DFT results

harmonic transition-state theory on r2SCAN+rVV10//rev-vdW-DF2 run on the reaction acac* + H2O* → Hacac* + OH* on Mo(321), Hacac: acetylacetone (enol), acac: acetylacetonate (remark: the same calculation in rev-vdW-DF2 missed its lab check on barriers) finished: log10 of the forward rate coefficient in s⁻¹ per surface site at 200 °C, for unit coverages of the reactants = 8.6, log10 of the forward rate coefficient in s⁻¹ per surface site at 300 °C, for unit coverages of the reactants = 9.2, log10 of the forward rate coefficient in s⁻¹ per surface site at 400 °C, for unit coverages of the reactants = 9.6, common logarithm of the rate constant of the back reaction in s⁻¹ per site, at 300 °C and unit coverages = 5.0
harmonic transition-state theory on rev-vdW-DF2 run on elementary step NbBr5* + SiH3* → NbBr4* + SiH3Br* on Si-terminated NbSi2(10-12) (remark: this method missed its lab check on barriers; the surface itself rearranges; the barrier may be too low, as DFT didn't follow the whole path) finished: log10 of the forward rate coefficient in s⁻¹ per surface site at 200 °C, for unit coverages of the reactants = 1.9, log10 of the forward rate coefficient in s⁻¹ per surface site at 300 °C, for unit coverages of the reactants = 3.8, log10 of the forward rate coefficient in s⁻¹ per surface site at 400 °C, for unit coverages of the reactants = 5.2, common logarithm of the rate constant of the back reaction in s⁻¹ per site, at 300 °C and unit coverages = 1.2
harmonic transition-state theory on r2SCAN+rVV10//rev-vdW-DF2 run on Ir–CO bond cleavage in adsorbed Ir(CO), giving Ir* + CO*, on Ir(111) (remark: the same calculation in rev-vdW-DF2 missed its lab check on barriers) finished: log10 k_fwd (s⁻¹) at 200 °C = 7.6, log10 k_fwd (s⁻¹) at 300 °C = 8.5, log10 k_fwd (s⁻¹) at 400 °C = 9.0, common logarithm of the rate constant of the back reaction in s⁻¹ per site, at 300 °C and unit coverages = 9.5
harmonic transition-state theory on optB88-vdW//rev-vdW-DF2 run on SiHCl3* dissociation to SiHCl2* + Cl* over the hexagonal MoSi2(10-11) surface with Si termination (remark: the same calculation in rev-vdW-DF2 missed its lab check on barriers; the saddle is mainly another motion than the bond's breaking; further bonds break past the saddle) finished: log10 k_fwd (s⁻¹) at 200 °C = 7.7, log10 k_fwd (s⁻¹) at 300 °C = 8.4, log10 k_fwd (s⁻¹) at 400 °C = 8.9, common logarithm of the rate constant of the back reaction in s⁻¹ per site, at 300 °C and unit coverages = 3.1, log10 γ at 300 °C, γ = reaction probability per gas-surface collision = -3.3
harmonic transition-state theory on RPBE//rev-vdW-DF2 run on elementary step WCl6* + SiI3* → WCl5* + SiClI3* on Si-terminated tetragonal WSi2(112) (remark: only an estimate, as no saddle converged; further bonds break past the saddle) finished: log10 of the forward rate coefficient in s⁻¹ per surface site at 200 °C, for unit coverages of the reactants = -6.1, log10 of the forward rate coefficient in s⁻¹ per surface site at 300 °C, for unit coverages of the reactants = -2.9, log10 of the forward rate coefficient in s⁻¹ per surface site at 400 °C, for unit coverages of the reactants = -0.6
harmonic transition-state theory on rev-vdW-DF2 run on splitting of Al(C2H5)Br* into AlBr* + C2H5* on the mixed aluminum/scandium-terminated Al3Sc(111) surface (remark: this method missed its lab check on barriers) finished: log10 k_fwd (s⁻¹) at 200 °C = 0.6, log10 k_fwd (s⁻¹) at 300 °C = 2.5, log10 k_fwd (s⁻¹) at 400 °C = 3.9, common logarithm of the rate constant of the back reaction in s⁻¹ per site, at 300 °C and unit coverages = 6.0
harmonic transition-state theory on rev-vdW-DF2 run on the reaction TiCl4* + Si* → TiCl3* + SiCl* on Si-terminated C49-TiSi2(021) (axes a < c < b) (remark: this method missed its lab check on barriers; the barrier may be too low, as DFT didn't follow the whole path; DFT didn't follow the whole path) finished: log10 of the forward rate coefficient in s⁻¹ per surface site at 200 °C, for unit coverages of the reactants = 8.7, log10 of the forward rate coefficient in s⁻¹ per surface site at 300 °C, for unit coverages of the reactants = 9.2, log10 of the forward rate coefficient in s⁻¹ per surface site at 400 °C, for unit coverages of the reactants = 9.5
harmonic transition-state theory on rev-vdW-DF2 run on reaction SiCl2I* → SiClI* + Cl* on Si-terminated ZrSi2(021) (axes c < a < b) (remark: this method missed its lab check on barriers; the barrier may be too low, as DFT didn't follow the whole path) finished: log10 k_fwd (s⁻¹) at 200 °C = 9.7, log10 k_fwd (s⁻¹) at 300 °C = 10.1, log10 k_fwd (s⁻¹) at 400 °C = 10.5, common logarithm of the rate constant of the back reaction in s⁻¹ per site, at 300 °C and unit coverages = 3.7
harmonic transition-state theory on rev-vdW-DF2 run on CH2C(O)CHCC* dissociation into CCCHCO* and CH2* on Co(0001) (remark: this method missed its lab check on barriers) finished: log10 k_fwd (s⁻¹) at 200 °C = 7.2, log10 k_fwd (s⁻¹) at 300 °C = 8.3, log10 k_fwd (s⁻¹) at 400 °C = 9.0, common logarithm of the rate constant of the back reaction in s⁻¹ per site, at 300 °C and unit coverages = 9.8
harmonic transition-state theory on optB88-vdW//rev-vdW-DF2 run on splitting of Ti(HF)(NH)F* into Ti(NH)F* + HF* on the mixed nitrogen/titanium-terminated TiN(100) surface (remark: the same calculation in rev-vdW-DF2 missed its lab check on barriers; freeing the products takes more than this barrier; a reactant or product has no intact minimum) finished: log10 k_fwd (s⁻¹) at 200 °C = 10.8, log10 k_fwd (s⁻¹) at 300 °C = 11.2, log10 k_fwd (s⁻¹) at 400 °C = 11.4
harmonic transition-state theory on rev-vdW-DF2 run on C2H4(ads) → 2 CH2(ads) on Ru(10-11) (remark: this method missed its lab check on barriers) finished: log10 k_fwd (s⁻¹) at 200 °C = 5.3, log10 k_fwd (s⁻¹) at 300 °C = 6.7, log10 k_fwd (s⁻¹) at 400 °C = 7.8, common logarithm of the rate constant of the back reaction in s⁻¹ per site, at 300 °C and unit coverages = 2.5, log10 γ at 300 °C, γ = reaction probability per gas-surface collision = 0.0
harmonic transition-state theory on rev-vdW-DF2 run on decomposition of surface-bound CH3NCH2 to surface-bound CH3N and CH2 on aluminum-terminated Al3Ta(110) (remark: this method missed its lab check on barriers) finished: log10 k_fwd (s⁻¹) at 200 °C = 4.1, log10 k_fwd (s⁻¹) at 300 °C = 5.8, log10 k_fwd (s⁻¹) at 400 °C = 7.1, common logarithm of the rate constant of the back reaction in s⁻¹ per site, at 300 °C and unit coverages = -1.1, log10 γ at 300 °C, γ = reaction probability per gas-surface collision = 0.0
harmonic transition-state theory on optB88-vdW//rev-vdW-DF2 run on reaction Si2* → 2 Si* on Al-terminated γ-TiAl(110) (remark: the same calculation in rev-vdW-DF2 missed its lab check on barriers; the saddle has no imaginary mode on a rigid slab) finished: log10 k_fwd (s⁻¹) at 200 °C = 7.7, log10 k_fwd (s⁻¹) at 300 °C = 8.7, log10 k_fwd (s⁻¹) at 400 °C = 9.4, common logarithm of the rate constant of the back reaction in s⁻¹ per site, at 300 °C and unit coverages = 12.2
harmonic transition-state theory on rev-vdW-DF2 run on PF3(a) → PF2(a) + F(a) on the Si-terminated (111) face of CoSi2 (remark: this method missed its lab check on barriers) finished: log10 k_fwd (s⁻¹) at 200 °C = 2.7, log10 k_fwd (s⁻¹) at 300 °C = 4.4, log10 k_fwd (s⁻¹) at 400 °C = 5.7, common logarithm of the rate constant of the back reaction in s⁻¹ per site, at 300 °C and unit coverages = 4.5, log10 γ at 300 °C, γ = reaction probability per gas-surface collision = -2.5
harmonic transition-state theory on rev-vdW-DF2 run on step in which adsorbed WO(CH3)F3 and adsorbed H react to give adsorbed WOF3 and adsorbed CH4 on W(110) (remark: this method missed its lab check on barriers) finished: log10 of the forward rate coefficient in s⁻¹ per surface site at 200 °C, for unit coverages of the reactants = 0.5, log10 of the forward rate coefficient in s⁻¹ per surface site at 300 °C, for unit coverages of the reactants = 2.9, log10 of the forward rate coefficient in s⁻¹ per surface site at 400 °C, for unit coverages of the reactants = 4.5, common logarithm of the rate constant of the back reaction in s⁻¹ per site, at 300 °C and unit coverages = -1.9
harmonic transition-state theory on r2SCAN+rVV10//rev-vdW-DF2 run on the reaction Ir(CH2CHCH2)2* + H* → Ir(CH2CHCH2)* + CH3CHCH2* on Al/Ir-terminated IrAl(110) (remark: the same calculation in rev-vdW-DF2 missed its lab check on barriers; a bond is so stretched that an adsorbate may be little more than its pieces; the path may not begin at the reactant's pose) finished: log10 of the forward rate coefficient in s⁻¹ per surface site at 200 °C, for unit coverages of the reactants = 2.0, log10 of the forward rate coefficient in s⁻¹ per surface site at 300 °C, for unit coverages of the reactants = 3.9, log10 of the forward rate coefficient in s⁻¹ per surface site at 400 °C, for unit coverages of the reactants = 5.2
harmonic transition-state theory on r2SCAN+rVV10//rev-vdW-DF2 run on SiClI* ⟶ SiCl* + I* at the Si-terminated (011) facet of RhSi (MnP structure type, lattice constants b < a < c) (remark: the same calculation in rev-vdW-DF2 missed its lab check on barriers) finished: log10 k_fwd (s⁻¹) at 200 °C = 9.0, log10 k_fwd (s⁻¹) at 300 °C = 9.7, log10 k_fwd (s⁻¹) at 400 °C = 10.1, common logarithm of the rate constant of the back reaction in s⁻¹ per site, at 300 °C and unit coverages = 10.1
harmonic transition-state theory on rev-vdW-DF2 run on the reaction MoO2(NH2)Br* → MoO2Br* + NH2* on Mo/N-terminated β-Mo2N(001) (remark: this method missed its lab check on barriers) finished: log10 k_fwd (s⁻¹) at 200 °C = 3.7, log10 k_fwd (s⁻¹) at 300 °C = 5.4, log10 k_fwd (s⁻¹) at 400 °C = 6.6, common logarithm of the rate constant of the back reaction in s⁻¹ per site, at 300 °C and unit coverages = 11.6
harmonic transition-state theory on rev-vdW-DF2 run on elementary step Ta(CH3)3Cl2* + SiCl3* → Ta(CH3)3Cl* + SiCl4* on Si-terminated TaSi2(10-12) (remark: this method missed its lab check on barriers) finished: log10 of the forward rate coefficient in s⁻¹ per surface site at 200 °C, for unit coverages of the reactants = -4.8, log10 of the forward rate coefficient in s⁻¹ per surface site at 300 °C, for unit coverages of the reactants = -1.6, log10 of the forward rate coefficient in s⁻¹ per surface site at 400 °C, for unit coverages of the reactants = 0.6, common logarithm of the rate constant of the back reaction in s⁻¹ per site, at 300 °C and unit coverages = 3.9
harmonic transition-state theory on rev-vdW-DF2 run on the reaction Al(CH3CH(CH2)CH3)3Cl* → Al(CH3CH(CH2)CH3)2Cl* + CH3CH(CH2)CH3* on Al/Rh-terminated RhAl(110) (remark: this method missed its lab check on barriers) finished: log10 k_fwd (s⁻¹) at 200 °C = 9.5, log10 k_fwd (s⁻¹) at 300 °C = 10.1, log10 k_fwd (s⁻¹) at 400 °C = 10.6
harmonic transition-state theory on r2SCAN+rVV10//rev-vdW-DF2 run on bond-breaking step that turns adsorbed AlClI2 into adsorbed AlI2 plus chlorine adatom on Al/Co-terminated CoAl(110) (remark: the same calculation in rev-vdW-DF2 missed its lab check on barriers; an adsorbate has partly split; the slab's lower magnetic state isn't used) finished: log10 k_fwd (s⁻¹) at 200 °C = 1.0, log10 k_fwd (s⁻¹) at 300 °C = 3.1, log10 k_fwd (s⁻¹) at 400 °C = 4.5
harmonic transition-state theory on r2SCAN+rVV10//rev-vdW-DF2 run on SiCl2SiCl3* → SiCl3* + SiCl2* on Si-terminated PtSi(011) (b < a < c) (remark: the same calculation in rev-vdW-DF2 missed its lab check on barriers; the saddle is mainly another motion than the bond's breaking; further bonds break past the saddle) finished: log10 k_fwd (s⁻¹) at 200 °C = 3.9, log10 k_fwd (s⁻¹) at 300 °C = 5.4, log10 k_fwd (s⁻¹) at 400 °C = 6.4, common logarithm of the rate constant of the back reaction in s⁻¹ per site, at 300 °C and unit coverages = 0.6
harmonic transition-state theory on rev-vdW-DF2 run on reaction Ni(acac)* → Ni* + acac* on Al/Ni-terminated NiAl(110), acac: acetylacetonate (remark: this method missed its lab check on barriers) finished: log10 k_fwd (s⁻¹) at 200 °C = 6.1, log10 k_fwd (s⁻¹) at 300 °C = 7.3, log10 k_fwd (s⁻¹) at 400 °C = 8.2, common logarithm of the rate constant of the back reaction in s⁻¹ per site, at 300 °C and unit coverages = 9.2
harmonic transition-state theory on RPBE//rev-vdW-DF2 run on SiH3N(CH3)2(a) → SiH2N(CH3)2(a) + H(a) on the Si-terminated (111) face of NiSi2 (remark: the reactant is unbound in this method, so this means little) finished: log10 k_fwd (s⁻¹) at 200 °C = 8.9, log10 k_fwd (s⁻¹) at 300 °C = 9.4, log10 k_fwd (s⁻¹) at 400 °C = 9.8
harmonic transition-state theory on r2SCAN+rVV10//rev-vdW-DF2 run on the reaction CH2CH2I* → C2H4* + I* on Ni(111) (remark: the same calculation in rev-vdW-DF2 missed its lab check on barriers; the saddle is mainly another motion than the bond's breaking) finished: log10 k_fwd (s⁻¹) at 200 °C = 11.5, log10 k_fwd (s⁻¹) at 300 °C = 11.6, log10 k_fwd (s⁻¹) at 400 °C = 11.7, common logarithm of the rate constant of the back reaction in s⁻¹ per site, at 300 °C and unit coverages = -10.0
harmonic transition-state theory on optB88-vdW//rev-vdW-DF2 run on the reaction Rh(CH2CHCHCH2)(Cp)* → Rh(CH2CHCCH2)(Cp)* + H* on Rh(111) (remark: the same calculation in rev-vdW-DF2 missed its lab check on barriers) finished: log10 k_fwd (s⁻¹) at 200 °C = 5.8, log10 k_fwd (s⁻¹) at 300 °C = 6.9, log10 k_fwd (s⁻¹) at 400 °C = 7.8, common logarithm of the rate constant of the back reaction in s⁻¹ per site, at 300 °C and unit coverages = 1.0, log10 γ at 300 °C, γ = reaction probability per gas-surface collision = 0.0
harmonic transition-state theory on rev-vdW-DF2 run on reaction Mo((CH3)3CN)2(N(CH3)2)2* → Mo((CH3)3CN)(N(CH3)2)2* + (CH3)3CN* on Si-terminated Mo3Si(110) (remark: this method missed its lab check on barriers; the barrier may be far too high, as the path may not begin at the reactant's lowest pose) finished: log10 k_fwd (s⁻¹) at 200 °C = -1.1, log10 k_fwd (s⁻¹) at 300 °C = 1.3, log10 k_fwd (s⁻¹) at 400 °C = 2.9, common logarithm of the rate constant of the back reaction in s⁻¹ per site, at 300 °C and unit coverages = -6.6, log10 γ at 300 °C, γ = reaction probability per gas-surface collision = 0.0
harmonic transition-state theory on optB88-vdW//rev-vdW-DF2 run on reaction SiOCH(CH2N(CH3)2)(CH3)* → dmap* + Si* on Cu(111), dmap: 1-dimethylamino-2-propoxide (remark: the same calculation in rev-vdW-DF2 missed its lab check on barriers) finished: log10 k_fwd (s⁻¹) at 200 °C = 0.9, log10 k_fwd (s⁻¹) at 300 °C = 3.0, log10 k_fwd (s⁻¹) at 400 °C = 4.4, common logarithm of the rate constant of the back reaction in s⁻¹ per site, at 300 °C and unit coverages = 9.6
harmonic transition-state theory on r2SCAN+rVV10//rev-vdW-DF2 run on reaction SiH3N(CH3)2* → SiH2N(CH3)2* + H* on Co/Si-terminated CoSi(100) precovered with 1.3 iPr-amd per nm², 1.56 nm² cell, iPr-amd: N,N'-diisopropylacetamidinate (remark: the same calculation in rev-vdW-DF2 missed its lab check on clean surfaces' barriers; it may split as it lands; the slab's lower magnetic state isn't used; may be too fast, as any rise to the separated fragments isn't counted) finished: log10 k_fwd (s⁻¹) at 200 °C = 12.6, log10 k_fwd (s⁻¹) at 300 °C = 12.7, log10 k_fwd (s⁻¹) at 400 °C = 12.8
harmonic transition-state theory on r2SCAN+rVV10//rev-vdW-DF2 run on the reaction Cu(dmap)2* → Cu(CH3N(CH3)CH2C(CH3)O)(dmap)* + H* on Al-terminated θ-CuAl2(001) precovered with 1.1 dmap per nm², 1.83 nm² cell, dmap: 1-dimethylamino-2-propoxide (remark: the same calculation in rev-vdW-DF2 missed its lab check on clean surfaces' barriers; the surface itself rearranges; may be too fast, as any rise to the separated fragments isn't counted) finished: log10 k_fwd (s⁻¹) at 200 °C = -1.4, log10 k_fwd (s⁻¹) at 300 °C = 1.2, log10 k_fwd (s⁻¹) at 400 °C = 3.0, log10 of the reactive sticking coefficient at 300 °C, neglecting site blocking by the layer = 0.0